First-principles data

DFT (PBE) gives In replacing Zn (next to 3 S and 1 Se) in Zn2CdS2Se [P3m1, no. 156] (substituted fraction x = 1/8) (remark: doubtful: it includes the strain energy of another functional's geometry) a substitution energy E_sub of 1.06 eV.